How well do first-principles methods describe beta-InCl (Cmcm)?

### Density
| source | value | notes |
|---|---|---|
| r2SCAN+rVV10 | 3.92 g/cm³ | calculated |
| PBE | 3.98 g/cm³ | calculated |
| HSE06 | 3.999 g/cm³ | calculated |
| lab | 4.18 g/cm³ | red, 298 K |
| lab | 4.07 g/cm³ | α (red, orthorhombic) |